{"formula": "InAl₃Sb₂As₂", "sg": "Cm, monoclinic", "case": "+1.6% biaxial strain parallel to (010)", "xc": "r2SCAN", "lowest optical-branch frequency at the BZ center (negative for an imaginary mode) [cm^-1]": 44.08}
{"formula": "Ba₂OTe", "sg": "P4/nmm, tetragonal", "case": "lattice parameters set to Sr₂OTe values", "xc": "PBEsol", "lowest optical-branch frequency at the BZ center (negative for an imaginary mode) [cm^-1]": 32.32}
{"formula": "magnesium niobium bismuth nitride (Mg₄NbBiN₆)", "sg": "Cm, monoclinic", "xc": "r2SCAN", "lowest optical-branch frequency at the BZ center (negative for an imaginary mode) [cm^-1]": 126.6, "average high-frequency dielectric constant": 5.713}
{"formula": "lithium iodide (LiI)", "sg": "P-3m1, trigonal", "case": "uniaxial strain ε = -0.5% along [1-100]", "xc": "rev-vdW-DF2", "lowest optical-branch frequency at the BZ center (negative for an imaginary mode) [cm^-1]": 47.85}
{"formula": "Cs2NaInH6", "sg": "Fm-3m", "case": "at 4.5 GPa", "xc": "r2SCAN", "lowest optical-branch frequency at the BZ center (negative for an imaginary mode) [cm^-1]": 90.99, "average high-frequency dielectric constant": 3.870, "mean long-wavelength refractive index": 1.967, "birefringence Δn (ne − no)": 0.000}
{"formula": "coesite (silicon dioxide)", "case": "-1% biaxial strain parallel to (010)", "xc": "r2SCAN", "lowest optical-branch frequency at the BZ center (negative for an imaginary mode) [cm^-1]": 85.02, "average high-frequency dielectric constant": 2.552, "mean long-wavelength refractive index": 1.597, "experimental value": "unstrained SiO2 (amorphous): electronic permittivity = 2.15 (high-frequency dielectric constant); unstrained SiO2 (coesite, monoclinic, C2/c): refractive index = 1.599 (at 589 nm)"}
{"formula": "calcium zinc oxide (Ca₃ZnO₄)", "sg": "Cmmm, orthorhombic", "xc": "PBEsol", "lowest optical-branch frequency at the BZ center (negative for an imaginary mode) [cm^-1]": -31.63, "average high-frequency dielectric constant": 4.251, "mean long-wavelength refractive index": 2.062}
{"formula": "calcium indium vanadium fluoride (CaInVF₆)", "sg": "P312, trigonal", "case": "uniaxial strain ε = -1.5% along [0001]", "xc": "PBEsol", "lowest optical-branch frequency at the BZ center (negative for an imaginary mode) [cm^-1]": 44.92}
{"formula": "calcium zinc oxide (Ca₂ZnO₃)", "sg": "Immm, orthorhombic", "xc": "PBEsol", "lowest optical-branch frequency at the BZ center (negative for an imaginary mode) [cm^-1]": -158.6}
{"formula": "In₇As₂Sb₅", "sg": "R3m, rhombohedral", "xc": "PBEsol", "lowest optical-branch frequency at the BZ center (negative for an imaginary mode) [cm^-1]": 20.36}
{"formula": "Cd₃HgSTe₃", "sg": "P3m1, trigonal", "case": "uniaxial strain ∥ [11-20]: -1.5%, transverse dimensions constant", "xc": "Stillinger-Weber (force field)", "lowest optical-branch frequency at the BZ center (negative for an imaginary mode) [cm^-1]": 33.58}
{"formula": "BaCu₂GeSe₄", "sg": "I222, orthorhombic", "case": "-0.75% biaxial strain parallel to (001)", "xc": "PBEsol", "lowest optical-branch frequency at the BZ center (negative for an imaginary mode) [cm^-1]": -36.83}